First-principles data

bare (0001) face of ruthenium, trichloro(cyclopentadienyl)hafnium adsorbed, A = 1.01 nm² per cell
functional: r2SCAN+rVV10
remark: the adsorbed molecule has a nearly broken bond
closest Hf···Ru contact, Hf of the molecule to Ru of the surface: 2.50 Å
closest C···Ru contact, C of the molecule to Ru of the surface: 2.16 Å
closest Cl···Ru contact, Cl of the molecule to Ru of the surface: 2.50 Å
largest Hf-C bond stretch on adsorption: 104 %
net charge of the adsorbed molecule by Bader charge analysis: -0.42 e